Simulation summary

GGA-PBEsol predicts that Pd4AgAu2 [C2/m] has a cell volume per atom of 15 Å^3/atom. r²SCAN predicts that Y2PtAuGa4Al8 [I4/mmm, no. 139] has a cell volume per atom of 18 Å^3/atom.